Computed values

Within ωB97M-V//r2SCAN+rVV10, a neutral Sb atom on As's site in clean GaAs(110) (1.35 nm² cell) (remark: r2SCAN+rVV10 missed its lab check) is found to have a surface segregation energy referenced to layer 6, negative if favored of -0.34 eV, an energy change on moving the atom from the sixth layer to the second layer of -0.04 eV, a segregation energy from the 6th to the 3rd atomic layer, negative if favorable of -0.08 eV and a fourth-layer segregation energy, referenced to the sixth layer, negative if favourable of -0.01 eV.